Computed values

tetragonal Pd2CaGeSi [I4mm, No. 107], point defect Ga_Si, 1 of 5 replaced by r2SCAN meta-GGA → lattice constant a 4.244 Å, lattice constant c 10.09 Å, mean distance from the doped site to its 5 nearest neighbours 2.519 Å, change in volume per atom 0.887 %
monoclinic Ga2InPAs2 [Cm, No. 8], point defect Te_As (next to 3 Ga and 1 In), 1 of 12 replaced by AM05 (remark: doubtful: it includes the strain energy of another functional's geometry) → substitution energy 0.81 eV
MgNiSi [P4/nmm], Au substituting for Ni, 1 in 8 by r2SCAN meta-GGA → substitution energy 1.06 eV
rhombohedral Y8C3NSe4 [R-3m, No. 166] by DFT (PBEsol) → energy of formation -1.41 eV/atom